Computed values

Compound & Space group & Functional & Remark & Highest phonon wavenumber at q = 0 (without LO–TO splitting) [cm⁻¹] \\
\hline
trigonal Zn$_{3}$Mg$_{3}$Se$_{5}$Te & P3m1 & PBEsol & without LO-TO splitting & 322 \\
tetragonal Zn$_{3}$Pd$_{2}$Nb & P4mm & MACE-MPA-0 (machine-learned potential) & without LO-TO splitting & 189 \\